Computed values

the gas-phase reaction InMe3(py) → InMe3 + pyridine, py: pyridine / CCSD(T)//PBE0-D3(BJ) / bond dissociation enthalpy at 298 K 74.5 kJ/mol